[r²SCAN] Mn3Cr3Se8 [R-3m]: bare plasma frequency ωpl = 1.34 eV, Fermi-surface rms average of vF = 2.80 ×10⁵ m/s, resistivity–mean free path product (ρλ) = 88.1 ×10⁻¹⁶ Ω m², smallest principal plasma frequency = 0.93 eV, Drude plasma energy (maximum over directions) = 1.50 eV, resistivity scaling figure of merit ρλ for the best axis = 70.7 ×10⁻¹⁶ Ω m²